Computed values

| Compound | System | Functional | Remark | Reacting H-I distance at the transition state [Å] | Reacting Hf-O distance at the transition state [Å] | Reacting O-H distance at the transition state [Å] | Reacting Hf-I distance at the transition state [Å] |
|---|---|---|---|---|---|---|---|
| amorphous HfO2 with 6.7 OH per nm² | reaction O-H* + HfI4 → O-HfI3* + HI at a full inhibitor layer of trimethoxy(propyl)silane (bound by Si(nPr)(OMe)3 + H* → SiC5H13O2* + CH4O; 2.5 per nm²), 1.19 nm² cell | r2SCAN+rVV10 | an unconfirmed saddle; one patch of a glass that a learned potential made | 1.79 | 1.96 | 1.53 | 3.85 |